SrCuSbSeS2 (Pmn21); r2SCAN+rVV10; G 19 GPa; Young's modulus 48 GPa
Ag2TiAl (P2/m); DFT-r2SCAN; density ρ 7.21 g/cc; ΔE vs. competing phases 54 meV/atom; cohesive energy per atom 3.67 eV atom⁻¹; DOS at the Fermi level 0.42 per eV per atom